Formula  Symmetry  System  Functional  Remark  Substitution energy [eV]
SrCa3Cu4  P3m1  Ni substituting for Cu (site 2 of 4), 1 in 16  r²SCAN+rVV10  doubtful: it includes the strain energy of another functional's geometry  0.1
Pd8In2Bi  Cmmm  Zn substituting for In, 1 in 6  r²SCAN+SOC  doubtful: it includes the strain energy of another functional's geometry  0.8
Li₄MoO₅  P1̄  Br substitutional on O (BrO) (site 2 of 5), 1 in 20  HSE06  -  3.1
TiCu₂Al  Fm3̄m  Li substitutional on Al (LiAl), 1 in 8  r2SCAN  doubtful: it includes the strain energy of another functional's geometry  1.1
Cu₂InAlS₄  I4̄2m  Zn substitutional on Cu (ZnCu), 1 in 8  PET-OMAD-S (machine-learned potential)  -  -0.2
Ta₂NbCN₂  P3m1  W substitutional on Nb (WNb), 1 in 4  MACE-MPA-0 (machine-learned potential)  -  1.0
SrAgVO₄  P2₁/m  Pb substitutional on Ag (Pb_Ag), 1 in 4  MS1  doubtful: it includes the strain energy of another functional's geometry  -0.3
zinc-blende ZnO  -  Ge substitutional on Zn (GeZn), 1 in 16  SCAN+rVV10  doubtful: it includes the strain energy of another functional's geometry  1.9
HfTaN₂  P3̄m1  Zr substitutional on Hf (ZrHf), 1 in 9  PBEsol  -  -0.1
Sr₂HfSnO₆  P2₁/c  Nb substitutional on Hf (NbHf), 1 in 4  r2SCAN  doubtful  3.5
CuIn₃P₂S₂  P4̄m2  Bi substitutional on S (BiS), 1 in 8  HSE06  doubtful: it includes the strain energy of another functional's geometry  2.3
altaite (lead telluride)  -  S substitutional on Te (STe), 1 in 16  HSE06  doubtful: it includes the strain energy of another functional's geometry  0.1
HfSn3S7Te  P3m1  Sc substituting for Hf, 1 in 4  r2SCAN  doubtful: it includes the strain energy of another functional's geometry  0.5
Mg₂ZnO₃  I4/mmm  H substitutional on O (HO) (next to 2 Mg and 4 Zn), 1 in 15  PBEsol  -  5.7
potassium plumbite  P1̄  N substitutional on O (NO) (site 1 of 4), 1 in 16  r²SCAN+rVV10  doubtful: it includes the strain energy of another functional's geometry  4.9
Sc₂Pt₄AlSi  Amm2  Ag substitutional on Pt (AgPt) (next to 2 Al, 4 Pt, 4 Sc and 1 Si), 1 in 24  N12  doubtful: it includes the strain energy of another functional's geometry  1.6
Ta3TiVC5  R3m  Hf substituting for Ta (site 3 of 3), 1 in 12  BLYP  doubtful: it includes the strain energy of another functional's geometry  -0.8
Sr3MgIn  C2/c  Cd substituting for In, 1 in 6  PBEsol  -  0.4
NaCdSb  P4/nmm  Al substituting for Cd, 1 in 8  optB86b-vdW  doubtful: it includes the strain energy of another functional's geometry  0.3
Si₇C  Pm  As substitutional on Si (AsSi) (site 2 of 7), 1 in 28  OFR2  doubtful: it includes the strain energy of another functional's geometry  0.7
MgTiNi₂Sb₂  I4̄2d  Cu substitutional on Ni (CuNi), 1 in 8  BEEF-vdW  doubtful: it includes the strain energy of another functional's geometry  1.3
PtAu₂Zn  P4/mmm  Ni substitutional on Au (NiAu), 1 in 16  HSE06  -  0.2
rhombohedral vanadium sesquioxide  -  Zr substitutional on vanadium (Zr_V), 1 in 16  r²SCAN+rVV10  -  -2.1
TaNb₂Fe₈Al  P3m1  Cu substitutional on Fe (CuFe) (site 2 of 4), 1 in 24  vdW-DF2  doubtful: it includes the strain energy of another functional's geometry  0.7